Computed values

r²SCAN gives EuAlBO4 (space group I-4) a crystallographic density Dx of 4.98 g/cm³, an energy above the convex hull of competing phases of 167 meV per atom and an atomization energy per atom of 6.27 eV per atom.